DFT results

compound & symmetry & system & theory & remark & result \\
\hline
unsupported 8-cation-layer ZrO2 (100) slab cleaved from the tetragonal P42/nmc phase & - & hkl in the 3.6 × 3.6 × 5.2 Å cell setting, 3 HF/37 Å² adsorbed on each face & r2SCAN on r2SCAN+rVV10 geometries & not checked against measurements; it may have no barrier to the lower form; sensitive to the arrangement of H; only metastable & absolute value of the vacuum-level discontinuity across the film 0.33 eV \\
gaseous NiCl2(NHMe2) & - & - & PBE0-D3(BJ) & - & total dipole moment 5.45 D; HOMO eigenvalue -7.74 eV; calculated HOMO–LUMO gap 4.58 eV; zero-point vibrational energy 258.0 kJ mol⁻¹; standard absolute molar entropy, 298 K 415 J/(mol K); wavenumber of the strongest IR-active mode in the harmonic approximation 1010 cm⁻¹ \\
Si & No. 227 & interstitial zinc atom at the Frank partial dislocation bounding an extrinsic stacking fault, Burgers vector 1/3⟨111⟩, line along ⟨110⟩, fault plane (111), core structure: 5/7 ring, with every atom fourfold, one defect per 15.4 Å of line & DFT-r2SCAN & - & distance between Zn and its closest neighboring atom at the core, charge 0 2.28 Å; Loewdin partial charge of the zinc atom at the dislocation core, for overall defect charge 0 1.15 e; distance from the dislocation core center to the most stable site, q = 0 2.1 Å; Voronoi excess volume, before segregation, of its most favourable core site at charge 0 2.4 % \\
BaIn2 & Imma & r2SCAN structure, axes a < b < c & DFT-r2SCAN & - & ρ₀λ product along a (constant mean free path approximation) 43.4 ×10⁻¹⁶ Ω m²; ρ₀λ product along b (constant mean free path approximation) 84.5 ×10⁻¹⁶ Ω m²; ρ₀λ product along c (constant mean free path approximation) 71.5 ×10⁻¹⁶ Ω m²; resistivity × mean free path (constant MFP, based on direction-averaged conductivity) 61.4 ×10⁻¹⁶ Ω m² \\
amorphous multicomponent oxide with In, Ga and Zn cations in a mole ratio of 4:2:3 & - & In atom (bonded to 5 O; 3.83 Å from the defect) at interstitial H (charge +1; as a hydroxyl; nearest metals Zn at 2.5 Å, In at 2.6 Å, In at 2.9 Å, In at 3.1 Å and Ga at 3.2 Å) & HSE06 on r2SCAN geometries & such values missed their lab check, which had only other elements; a learned potential made the glass & quadrupole coupling constant C_Q of ¹¹⁵In 268 MHz \\
excess Mo atom in non-crystalline Zn2SiO4 & - & ε_F = E_g/2, referenced to the VBM & DFT-r2SCAN & not checked against measurements; a learned potential made the glass; a higher charge may be more stable & ground-state charge state 3 e \\
unsupported (100) nanosheet comprising 2 cationic layers of orthorhombic Pca21-HfO2 & - & bulk P along [001], H2O surface density of 2 per 25 Å² on each of the two faces & one-shot HSE06 on r2SCAN+rVV10 orbitals and geometries & not checked against measurements; sensitive to the arrangement of H; the k-mesh can miss a band edge & energy from the valence band maximum to the vacuum level (average of both surfaces) 7.12 eV; χ (mean of both faces) 0.85 eV; calculated bandgap (counting any surface states) 6.27 eV \\
bare C54-TiSi2(001) versus amorphous SiO2 with 4.1 OH per nm² & - & initial uptake of tricarbonyl(trimethylenemethane)ruthenium after the inhibitor butanal (100 Pa; a layer with a one-molecule gap in each cell wherever it stays), precursor at 10 Pa & transition-state theory on rev-vdW-DF2//r2SCAN+rVV10 (no better than guessing on published processes) & this method missed its lab check on sticking probabilities; first steps on ideal surfaces, not a film's selectivity; one patch of a glass that a learned potential made; the reference surface relaxed to a lower form; the slab has a lower form; this approach missed its lab check on selectivity; uptake on TiSi2(001) may be too low & decades of uptake selectivity, TiSi2(001) over SiO2, at 150 °C -12.0 \\
H solutes at the asymmetric Σ75 52.2° (3 -4 0)/(2 -11 10) interface in fcc Rh & - & lowest arrangement found, 3.69 solute atoms per nm² & RPBE & not checked against measurements & average segregation energy per solute atom, referenced to the solute's most stable site in bulk Rh (negative = bound) -0.31 eV \\
HCl adsorption complex on clean Co(0001) & - & intact molecule, surface coverage 1.19 nm^-2 & RPBE & the same calculation in r2SCAN+rVV10 missed its lab check; at best metastable, as a reacted form is lower in r2SCAN+rVV10 & adsorbate binding energy E_b (more negative = stronger binding) -0.03 eV \\
a-SrTiO3 & - & reaction Sr-O + H2O → Sr-OH + H-O of one molecule with one Sr-O bond, min. found across such bonds & PBE0-D3(BJ) on r2SCAN+rVV10 geometries & the same calculation in r2SCAN+rVV10 missed its lab check on reaction energies; a learned potential made the glass; the search is unsure in glasses with a metal; the attacked bond doesn't fully break & energy of the product minus that of the free molecule plus the empty glass -1.26 eV \\
H interstitial near the amorphous HfO2/monolayer WSe2 interface & - & 0.3 Å into the monolayer WSe2 from interface 1, bonded to 1 O at charge +1, bonded to 1 Hf at charge -1 & HSE06+D3(BJ) & one site in one model; a metastable level; its depth differs with its charge; this method missed its lab check & defect level (0/-1) above the valence band edge of monolayer WSe2 0.02 eV; transition level below conduction band of monolayer WSe2 (0/-1) 1.72 eV; defect level (0/-1) above E_V of a-HfO2 2.39 eV; E_CBM(a-HfO2) − ε(0/-1) 3.17 eV \\
MoO2(NH2)Cl2* → MoO2(HCl)(NH)Cl* on the Mo/N-terminated β-Mo2N(001) surface & - & - & rev-vdW-DF2 & - & transition-state N–H bond length for the bond being broken 1.84 Å; d(Cl–H) at the transition state for the incipient bond 1.35 Å; modulus of the imaginary harmonic frequency of the transition structure on a rigid slab 44 cm⁻¹; net charge on the adsorbate at the saddle point (Bader partitioning) -1.73 e; E_ZPE(TS) − E_ZPE(IS) -0.16 eV \\
corundum (Al2O3) & - & Cu_i–N_O, charge-state-specific ground-state geometry & DFT-r2SCAN & the supercell may bias an open shell's anisotropy; not checked against measurements & rate of change of the formation energy with equibiaxial tensile strain in (001), charge +2, Fermi level at the top of the valence band -6 meV/%; strain derivative of the defect formation energy for uniaxial stress along [100] (tensile strain positive), charge state +2, E_F at the VBM, minimum over defect orientations -9 meV/%; strain coefficient of the formation energy (tension positive) for uniaxial loading along [100] with free lateral relaxation, most positive over orientations, charge +2, Fermi level at E_V 7 meV/% \\
gas-phase reaction RuO4 + SiH(OSiH3)3 → RuH(O)3(OSi(OSiH3)3) & - & second reactant: a molecular model of a hydride; surface modeled: silica & transition-state theory with Eckart tunneling on ωB97M-V//ωB97X-D3(BJ) & not checked against measurements & log10 k at 100 °C (high-pressure limit, k in cm³ molecule⁻¹ s⁻¹) -33.8; log10 k at 200 °C (high-pressure limit, k in cm³ molecule⁻¹ s⁻¹) -29.8; log10 k at 300 °C (high-pressure limit, k in cm³ molecule⁻¹ s⁻¹) -27.1; log10 k at 400 °C (high-pressure limit, k in cm³ molecule⁻¹ s⁻¹) -25.3 \\
bixbyite In2O3 & No. 206 & V_In–F_O, charge -1, spin 1/2, on the In site with 6 O at a mean 2.19 Å, about C1 symmetry, nucleus: In with 6 O at 2.05 to 2.28 Å, 2.28 Å from the atom with the most spin & r2SCAN on HSE06 geometries & this charge is never the stable one; the isotropic part lacks core polarization & isotropic part of the ¹¹⁵In hyperfine interaction -60.2 MHz; ¹¹⁵In anisotropic HF coupling A_aniso (A∥ = A_iso + 2A_aniso) -2.25 MHz \\